First-principles data

A molybdenum-on-titanium substitution (13-fold site) in In₂Ti₄C in I4₁/amd, tetragonal (1-in-16 replacement) was studied in DFT-r2SCAN, where its energy of substitution equals 0.97 eV.
BaGeP₂ in I-42d, tetragonal was studied in PET-OMAD-S (machine-learned potential), where its lowest ω_opt(Γ) (< 0 if imaginary) equals 66.14 cm⁻¹.
The (101) face of Ga₅YLa₄ in P4/mmm, tetragonal (14.4 Å thick film) was studied in DFT-PBEsol, where its density of states N(E) averaged over approximately EF ± 0.2 eV equals 0.723 states/eV per atom.
Within DFT-HSE06, an antimony-on-phosphorus substitution (site 3 of 3) in Al₂Ga₃P₅ in C2, monoclinic (1-in-15 replacement) is found to have an energy of substitution of 1.08 eV.
Within r2SCAN+D3(BJ), I substituting for S (4-fold site) in Bi2OS2 in Cmme (1 in 12) (remark: doubtful: the cell, or its vacuum, may be too small for this result) is found to have a mean distance between the dopant and its 4 nearest neighbours of 3.042 Å.
Within DFT-PBEsol, an iron-on-chromium substitution in Ni₂RhCr in P4/mmm, tetragonal (1-in-8 replacement) is found to have a density of states N(E) averaged over approximately EF ± 0.4 eV of 1.238 states/eV per atom, a spin polarization around the Fermi energy of 37.53 %, a net μ_spin per cell of 14.28 μ_B and a maximum local spin moment of 2.975 μ_B.
A neutral sulfur vacancy defect in AuCsSe₂S in C2/c, monoclinic (supercell size: 30 atoms) was studied in DFT-HSE06, where its computed maximum bandgap in the neighbourhood of the Fermi energy equals 2.091 eV and its computed energy gap between occupied and unoccupied states equals 2.091 eV.
Au₂Cu₂RbK₃Cl₄Br₈ in P-4m2, tetragonal was studied in r2SCANh, where its computed energy band gap equals 0.86 eV.
Within DFT-r2SCAN, the (101) face of AuIrSr₄ in P4/mmm, tetragonal (4.2 Å thick film) (remark: doubtful) is found to have an electron work function of 2.29 eV.
Within TASK, ZrLa₂SrO₆ in R3, rhombohedral is found to have a hole eff. mass (directional harmonic avg.) of 2.140 m₀.
Within rev-vdW-DF2, neutral antisite antimony on the sulfur sublattice (site 3 of 3) in SbS in P-3m1, trigonal (supercell size: 36 atoms) (remark: doubtful) is found to have a net μ_spin per cell of 0.382 μ_B and a maximum local spin moment of 0.022 μ_B.
RbHI₂ in I4/mcm, tetragonal was studied in DFT-r2SCAN, where its hole eff. mass (directional harmonic avg.) equals 0.882 m₀, its GH equals 5.33 GPa, its aggregate Young's modulus Y (VRH) equals 13.57 GPa, its elastic modulus C11 equals 19.88 GPa, its elastic modulus C12 equals 9.73 GPa and its elastic modulus C13 equals 5.85 GPa.
Within WC, Cu₇Co in P4/mmm, tetragonal is found to have a density of states N(E) averaged over approximately EF ± 0.4 eV of 0.682 states/eV per atom, a spin polarization around the Fermi energy of -54.67 % and a maximum local spin moment of 1.149 μ_B.
A sodium-on-calcium substitution in Ca₂TeF₂ in I4/mmm, tetragonal (1-in-10 replacement) was studied in vdW-DF-cx (remark: doubtful: it includes the strain energy of another functional's geometry), where its energy of substitution equals 2.18 eV.
SrBaNaO₆I in F-43m, cubic was studied in DFT-PBEsol, where its K0 equals 88 GPa.
VTi₂CN₂ in I4/mmm, tetragonal was studied in HISS, where its density of states N(E) averaged over approximately EF ± 0.2 eV equals 0.306 states/eV per atom.
Within TASK, the (101) face of AgLaOSe in P4/nmm, tetragonal (11.2 Å thick film) is found to have a computed energy band gap of 2.14 eV.
A neutral tellurium vacancy defect (site 2 of 2) in Pt₃SeS₃Te₂ in P3m1, trigonal (36-atom host supercell, chemical potentials taken from the elemental phases) was studied in HSE06+D3(BJ) (remark: doubtful: it includes the strain energy of another functional's geometry), where its defect formation energy equals 2.45 eV.
Within HISS, infinite-layer barium cuprate is found to have a density of states N(E) averaged over approximately EF ± 0.4 eV of 0.141 states/eV per atom.
WO₂ (tungsten dioxide) in Fm-3m, cubic was studied in DFT (LDA), where its density of states N(E) averaged over approximately EF ± 0.4 eV equals 1.240 states/eV per atom.
Within r2SCAN+rVV10, the (11-20) face of SnFeLa₂O₆ in R-3, rhombohedral (11.6 Å thick film) (remark: not the ground state) is found to have a maximum local spin moment of 3.992 μ_B.
GaRu₃Sc₄ in R-3m, rhombohedral was studied in DFT-PBEsol, where its K0 equals 139 GPa.
A chromium-on-titanium substitution in beta-aluminum titanate (1-in-6 replacement) was studied in DFT-PBEsol, where its net μ_spin per cell equals 2 μ_B and its maximum local spin moment equals 1.629 μ_B.
Within DFT-HSE06, a tin-on-indium substitution in InLiSi₂O₆ pyroxene (1-in-4 replacement) (remark: doubtful: it includes the strain energy of another functional's geometry) is found to have an energy of substitution of 2.04 eV.